First-principles data

According to HSE06, Mg2(SeO3)(TeO3) (Pmn21, orthorhombic) has a calculated least direct gap of 5.25 eV.

At the PBE level, Ca2SnP2Cl2 (R-3m) shows a volume of 26.6 Å³ per atom.